formula; symmetry; system; functional; remark; result
dissociative electron capture by gaseous Si2Cl6 to give SiCl3⁻ and SiCl3; -; -; CCSD(T)//ωB97X-D3(BJ); not checked against measurements; minimum energy thermochemically required for the reaction at 0 K 0.45 eV
reaction MoCl5* + Si* → MoCl4* + SiCl* on Si-terminated tetragonal MoSi2(112) precovered with 16.9 Si per nm²; -; lateral cell area: 1.24 nm²; optB88-vdW//rev-vdW-DF2; "the same calculation in rev-vdW-DF2 missed its lab check on clean surfaces' barriers; the surface itself rearranges; the layer rearranges into a lower form than its reference; the layer has a lower arrangement that the search missed"; Ea relative to separately adsorbed reactants 0.70 eV
amorphous phase of InGaZnO4 (270 K/ps quench); -; "Zn atom (bonded to 4 O; 3.62 Å from the defect) at an O vacancy holding one H (charge +1; as H on metal; the missing O was bonded to 1 In, 1 Ga and 2 Zn; nearest metals Ga at 1.9 Å, In at 2.2 Å, Zn at 2.3 Å, Zn at 2.5 Å and Zn at 3.6 Å)"; DFT (r2SCAN); "not checked against measurements; a learned potential made the glass; includes a lasting rearrangement of the glass; without the cell's charged background, about 0.2 eV higher per unit of positive charge; with the core hole its sign may differ"; "initial-state ΔBE(Zn 1s) vs. the Zn mean in the defect-free film -0.37 eV; initial-state zinc 1s core-electron binding energy minus that of the same atom without the defect -0.04 eV"
ferroelectric orthorhombic zirconium(IV) oxide; -; Ni_Zr center; G0W0 from r2SCAN + r2SCAN relaxation energies; "less sure for a partly filled d or f shell; a charge may not be stable; the host's gap may be too narrow; not converged with the cell's size; not checked against measurements"; (+2/+1) charge transition level above the VBM 1.06 eV
free pair of neutral lithium and cesium atoms; -; lowest-lying state found, classical elastic scattering, repulsive part of the interaction, vs. relative kinetic energy; scalar-relativistic CCSD(T); "not checked against measurements; less sure, as one determinant describes the pair poorly"; "transport cross section at 100 eV 2.57 Å²; transport cross section at 300 eV 1.29 Å²; transport cross section at 1000 eV 0.529 Å²; transport cross section at 3000 eV 0.208 Å²"
gas-phase dissociative ionization e⁻ + SiPhCl2 → SiPhCl + Cl⁺ + 2 e⁻; -; -; PBE0-D3(BJ)//ωB97X-D3(BJ); not checked against measurements; minimum energy thermochemically required for the reaction at 0 K 16.38 eV
Si (elemental silicon); -; Mn_i center, charge +2, spin 5/2, about Td symmetry, nucleus: Si with 4 Si at 2.35 to 2.36 Å, 5.96 Å from the atom with the most spin, mean of 12 alike; DD-PBE0 on HSE06 geometries; -; spin density integrated over the atom's Voronoi cell 0.007 electrons
gas-phase protolysis RhCp(CO)2 + N2H4 → Rh(NH2NH)(CO)2 + CpH; -; -; ωB97X-D3(BJ); -; "entropy change from separated reactants to the transition state on the singlet potential energy surface at 298 K and 1 bar -163.8 J/(mol K); zero-point energy of the singlet transition state relative to the separated reactants -5.6 kJ mol⁻¹"
Cu3Sn; P63/mmc; -; r2SCAN + Boltzmann transport; this method missed its lab check; "electrical resistivity due to phonon scattering at 373 K, current along a 9.63 μΩ-cm; ρph along the c axis at 373 K 8.09 μΩ-cm; direction-averaged phonon-limited resistivity at 373 K 9.06 μΩ-cm"
TiI4* → TiI3* + I* on the Al-terminated Al3Ti(110) surface; -; -; r2SCAN+rVV10//rev-vdW-DF2; "this method puts whole depositions too far uphill; may include the slab's own magnetism"; reaction energy for separately adsorbed reactants and products -0.06 eV
RuH on the Al-terminated (100) surface of RuAl; -; -; rev-vdW-DF2; -; "sum of net atomic Bader charges over the adsorbate -1.93 e; ΔΦ (after minus before adsorption) at one adsorbate per 1.07 nm² 0.32 eV; highest unscaled harmonic adsorbate frequency ω_max 1785 cm⁻¹"
CN adsorbed on the N/Ti-terminated TiN(100) surface; -; -; r2SCAN+rVV10//rev-vdW-DF2; the same calculation in rev-vdW-DF2 missed its lab check; formation energy taking CH4(g), NH3(g) and H2(g) as reference states 2.45 eV
gaseous Fe(triaz)3; -; triaz: 1,3-diisopropyltriazenido; ωB97M-V//PBE0-D3(BJ); a ground state's spin is unsure; ground-state spin multiplicity (2S+1) 2
surface step OH* -> H* + O* on MnP-type RhSi (011), Si-terminated, in the b < a < c axis setting; -; -; r2SCAN+rVV10//rev-vdW-DF2; not checked against measurements; reaction energy for separately adsorbed reactants and products 1.16 eV
Cl solute at the Σ9(114)[1-10] STGB in fcc Cu; -; one impurity atom per 1.08 nm²; DFT (r2SCAN); not checked against measurements; solute segregation energy at the as-cleaved fracture surface, no redistribution to more stable sites, relative to a substitutional site in bulk Cu (negative means attraction to the surface) -3.04 eV
gas-phase dissociation ZrCpCl → ZrCp + Cl; -; -; r2SCAN-D4//ωB97X-D3(BJ); "not checked against measurements; a ground state's spin is unsure"; bond strength (BDE, 0 K) 5.54 eV
gas-phase DEA reaction e⁻ + NBr → N + Br⁻; -; -; B2GP-PLYP-D3(BJ)//ωB97X-D3(BJ); not checked against measurements; minimum energy thermochemically required for the reaction at 0 K -1.20 eV
gaseous WPhCl5; -; name: pentachloro(phenyl)tungsten; binary-encounter-Bethe (BEB) theory on Hartree-Fock orbitals with an ωB97M-V threshold; "not checked against measurements; Hartree-Fock's electronic state may differ from DFT's"; "total electron-impact ionization cross section at 70 eV 30.8 Å²; total electron-impact ionization cross section at 100 eV 29.9 Å²; total electron-impact ionization cross section at 200 eV 23.5 Å²; total electron-impact ionization cross section at 500 eV 13.7 Å²; total electron-impact ionization cross section at 1000 eV 8.29 Å²"
free pair of neutral strontium and rhenium atoms; -; lowest unrestricted SCF solution located; scalar-relativistic r2SCAN; -; "⟨S²⟩ at 0.35 Å 3.79; ⟨S²⟩ at 0.4 Å 0.76; ⟨S²⟩ at 0.45 Å 0.75; ⟨S²⟩ at 0.5 Å 0.76; ⟨S²⟩ at 0.6 Å 0.76; ⟨S²⟩ at 0.7 Å 0.75"
Si–N bond cleavage by aqueous HF2⁻ in the silicon nitride cluster model Si(NH2)2F-NHSiH3; -; 1 M etchant, 2 more waters treated explicitly, associative channel; r2SCAN-D4/SMD//B3LYP-D4; this method missed its lab check; "Gibbs free energy of the third intermediate (adduct) relative to the separated reactants at 25 °C -25.0 kJ mol⁻¹; ΔG_IM4 relative to the sum of the isolated reactants (adduct, T = 25 °C) 1.6 kJ mol⁻¹; Gibbs energy change from the isolated reactants to the fifth transition state (H transfer) at 25 °C 6.2 kJ mol⁻¹; G(fifth intermediate, adduct) − G(separated reactants) at 25 °C 10.4 kJ mol⁻¹; Gibbs free energy of TS6 (Si-N bond cleavage) relative to the separated reactants at 25 °C 12.0 kJ mol⁻¹; ΔG(separated reactants → product complex) at 25 °C -55.0 kJ mol⁻¹"
a-InGaZnO (In:Ga:Zn = 4:1:1); -; "In atom (bonded to 6 O; 3.21 Å from the defect) at an O vacancy holding two H (charge +2; as one H on metal and a hydroxyl; the missing O was bonded to 4 In; nearest metals In at 2.1 Å, In at 2.2 Å, In at 2.3 Å, In at 2.7 Å and In at 3.6 Å)"; DFT (r2SCAN); "such values missed their lab check, which had only other elements; a learned potential made the glass; includes a lasting rearrangement of the glass; the sign means little, as η is near 1"; "¹¹⁵In C_Q 162 MHz; asymmetry ηQ of the quadrupole coupling tensor 0.94"
Σ17 (410)[001] symmetric tilt grain boundary in rutile TiO2; -; -; DFT (r2SCAN); "not checked against measurements; may depend on the cell's size"; work of separation per unit area 0.89 J m-2
β-trisilicon tetranitride; -; Os_Si center, total magnetic moment 0 μB for q = 0 and 1 μB for q = -1; hybrid DFT (HSE06); such barriers missed their lab check, and real ones can be far lower; "Marcus barrier for electron capture in charge state 0 0.71 eV; classical thermal barrier for hole capture from the 1D configuration-coordinate model, starting charge state -1 2.33 eV; Marcus barrier height for hole trapping at the defect with charge -1 2.09 eV"
aqueous oxidation of the Si-H bond of Si(OSiH3)3-H (a cluster model of silicon's native oxide) by H2O2 with HCl; -; 3 more explicit waters, c(etchant) = 1 mol/L, etchant preassembled, oxidation in multiple steps; LC-ωPBE-D3(BJ)/SMD//B3LYP-D4; "this method missed its lab check; the change with temperature is unreliable"; log10 k (Eyring, per bond, k in s⁻¹, 80 °C, 1 M preassociated etchant) -9.2